DFT results

Na2MnSiO4 in Pc was studied in DFT-r2SCAN, where its V/N equals 13.0 A^3/atom.
Co$_{2}$U$_{3}$Si$_{7}$ in Cmmm was studied in DFT-r2SCAN, where its total magnetic moment per atom equals 0.00 Bohr magnetons per atom.
NiHf$_{2}$N in Cmcm was studied in DFT-r2SCAN, where its computed bandgap energy equals 0.00 eV.
the In$_{2}$GeTe$_{4}$(213) surface in I$\bar{4}$ was studied in r2SCAN+rVV10, where its surface energy σ equals 0.31 J m-2.
Within Boltzmann equation in r2SCAN, BiAc in Fm$\bar{3}$m (temperature: 300) is found to have a κ$_{L}$,max/κ$_{L}$,min at 300 K (r2SCAN, BTE) of 1.00, a mean ratio of phonon line width to phonon frequency at 300 K (DFT-BTE, r2SCAN) of 0.50 % and a relative coherence contribution to the lattice thermal conductivity at 300 K (BTE, r2SCAN) of 0.00 %.
GaAuTeS in Cc was studied in r2SCAN+rVV10, where its rigidity modulus equals 16 GPa and its Young's modulus (Y) equals 42 GPa.
Within DFT-HSE06, TaMgLaCaO$_{6}$ in P2$_{1}$ is found to have a computed lowest direct bandgap of 6.06 eV.
La3RhPd in P21/c was studied in DFT-r2SCAN, where its hyperbolic window width ΔE equals 0.00 eV, its C* value in CIELAB colour space equals 3, its CIELAB L* equals 75, its a* (+ red, − green) equals 3, its b* (yellowness/blueness) equals 2 and its minimum plasma energy over polarizations equals 1.68 eV.